DFT results

Task: estimate the r2SCAN-D4//ωB97X-D3(BJ) result for the gas-phase dissociative ionization e⁻ + ZnMe(iPr) → Zn(iPr)⁺ + CH3 + 2 e⁻ (remark: not checked against measurements).
Answer: thermodynamic threshold energy at 0 K 9.60 eV

Task: estimate the CCSD(T)//ωB97X-D3(BJ) result for the electron-impact fragmentation of BCl$_{2}$(PH$_{3}$) gas into the cation BCl(PH$_{3}$)⁺ and the atomic anion Cl⁻ (remark: not checked against measurements).
Answer: thermodynamic threshold energy at 0 K 7.70 eV

Q: What does PBE0-D3(BJ)//ωB97X-D3(BJ) give for the gas-phase dissociative ionization e⁻ + ZnCl2(SMe2) → ZnCl(SMe2)⁺ + Cl + 2 e⁻ (remark: not checked against measurements)?
A: The thermodynamic threshold energy at 0 K is 10.50 eV.

Task: estimate the r2SCAN-D4//ωB97X-D3(BJ) result for the electron-impact fragmentation of SbFBr gas into the cation SbF⁺ and the atomic anion Br⁻ (remark: not checked against measurements).
Answer: thermodynamic threshold energy at 0 K 8.30 eV

Q: What does B2GP-PLYP-D3(BJ)//ωB97X-D3(BJ) give for the gas-phase dissociative electron attachment e⁻ + Mo(EtCp)(CO)2(NO) → Mo(EtCp)(CO)(NO)⁻ + CO (remark: not checked against measurements; spin-contaminated)?
A: The thermodynamic threshold energy at 0 K is 1.33 eV.

Q: What does ωB97M-V//ωB97X-D3(BJ) give for the gas-phase dissociative ionization e⁻ + SbHCl2 → SbHCl⁺ + Cl + 2 e⁻ (remark: not checked against measurements)?
A: The thermodynamic threshold energy at 0 K is 11.74 eV.

Task: estimate the r2SCAN-D4//ωB97X-D3(BJ) result for the gas-phase dissociative electron attachment e⁻ + TMDSO → (CH3)2SiHOSiH(CH2)CH3⁻ + H (parent molecule: 1,1,3,3-tetramethyldisiloxane) (remark: not checked against measurements).
Answer: thermodynamic threshold energy at 0 K 2.92 eV

Task: estimate the r2SCAN-D4//ωB97X-D3(BJ) result for the gas-phase dissociative ionization e⁻ + Ru(allyl)(CO) → Ru(CO) + allyl⁺ + 2 e⁻ (remark: not checked against measurements).
Answer: thermodynamic threshold energy at 0 K 11.09 eV

Task: estimate the r2SCAN-D4//ωB97X-D3(BJ) result for the gas-phase ion-pair formation e⁻ + MoOCl(OiPr) → MoO(OiPr)⁺ + Cl⁻ + e⁻ (remark: not checked against measurements).
Answer: thermodynamic threshold energy at 0 K 8.36 eV

Q: What does PBE0-D3(BJ)//ωB97X-D3(BJ) give for the gas-phase dissociative ionization e⁻ + GaMe(OMe)2 → GaMe(OMe)⁺ + OCH3 + 2 e⁻ (remark: not checked against measurements)?
A: The thermodynamic threshold energy at 0 K is 10.23 eV.

Q: What does CCSD(T)//ωB97X-D3(BJ) give for the process GeH$_{2}$(SiH$_{3}$)(g) + e⁻ → GeH(SiH$_{3}$)⁺(g, rearranged) + H(g) + 2e⁻ (remark: not checked against measurements)?
A: The thermodynamic threshold energy at 0 K is 10.65 eV.

Q: What does PBE0-D3(BJ)//ωB97X-D3(BJ) give for the gas-phase dissociative ionization e⁻ + PdH2 → PdH + H⁺ + 2 e⁻ (remark: not checked against measurements; a species has a lower, rearranged form)?
A: The thermodynamic threshold energy at 0 K is 14.76 eV.

Task: estimate the r2SCAN-D4//ωB97X-D3(BJ) result for the reaction NbF$_{2}$Cl$_{2}$(g) + e⁻ → NbFCl$_{2}$⁻(g) + F(g) (remark: not checked against measurements).
Answer: thermodynamic threshold energy at 0 K 4.04 eV

Q: What does ωB97M-V//ωB97X-D3(BJ) give for dissociative electron capture by gaseous CF$_{2}$Br$_{2}$ to give CFBr$_{2}$ + F⁻ (remark: not checked against measurements)?
A: The thermodynamic threshold energy at 0 K is 1.56 eV.

Q: What does r2SCAN-D4//ωB97X-D3(BJ) give for the gas-phase dissociative ionization e⁻ + SiF3(SMe) → SiF2(SMe) + F⁺ + 2 e⁻ (remark: not checked against measurements)?
A: The thermodynamic threshold energy at 0 K is 24.21 eV.

Task: estimate the r2SCAN-D4//ωB97X-D3(BJ) result for the gas-phase dissociative electron attachment e⁻ + Co(MeCp)H → Co(MeCp)⁻ + H (remark: not checked against measurements).
Answer: thermodynamic threshold energy at 0 K 2.10 eV

Q: What does r2SCAN-D4//ωB97X-D3(BJ) give for the electron-impact fragmentation of ReI$_{3}$ gas into the cation ReI$_{2}$⁺ and the atomic anion I⁻ (remark: not checked against measurements)?
A: The thermodynamic threshold energy at 0 K is 7.50 eV.

Task: estimate the ωB97M-V//ωB97X-D3(BJ) result for the gas-phase ion-pair formation e⁻ + SnMe3(CH2Ph) → SnMe3⁺ + CH2Ph⁻ + e⁻ (remark: not checked against measurements).
Answer: thermodynamic threshold energy at 0 K 7.98 eV

Q: What does PBE0-D3(BJ)//ωB97X-D3(BJ) give for the ionizing collision of an electron with a free SiH$_{2}$Br molecule producing SiHBr + H⁺ + 2e (remark: not checked against measurements)?
A: The thermodynamic threshold energy at 0 K is 16.21 eV.

Task: estimate the r2SCAN-D4//ωB97X-D3(BJ) result for the gas-phase ion-pair formation e⁻ + SiMe(SiH3) → SiMe⁺ + SiH3⁻ + e⁻ (remark: not checked against measurements).
Answer: thermodynamic threshold energy at 0 K 8.30 eV

Q: What does B2GP-PLYP-D3(BJ)//ωB97X-D3(BJ) give for the gas-phase ion-pair formation e⁻ + AlMe(SiMe3) → Al(SiMe3)⁺ + CH3⁻ + e⁻ (remark: not checked against measurements)?
A: The thermodynamic threshold energy at 0 K is 8.66 eV.

Q: What does CCSD(T)//ωB97X-D3(BJ) give for the gas-phase electron-impact dissociative ionization e + GeCl$_{2}$Br → GeCl$_{2}$⁺ + Br + 2e (remark: not checked against measurements)?
A: The thermodynamic threshold energy at 0 K is 11.48 eV.

Q: What does B2GP-PLYP-D3(BJ)//ωB97X-D3(BJ) give for the gas-phase dissociative electron attachment e⁻ + CF2BrI → CF2Br + I⁻ (remark: not checked against measurements)?
A: The thermodynamic threshold energy at 0 K is -0.92 eV.

Task: estimate the CCSD(T)//ωB97X-D3(BJ) result for the reaction AsOCl(g) + e⁻ → AsO⁻(g) + Cl(g) (remark: not checked against measurements).
Answer: thermodynamic threshold energy at 0 K 2.13 eV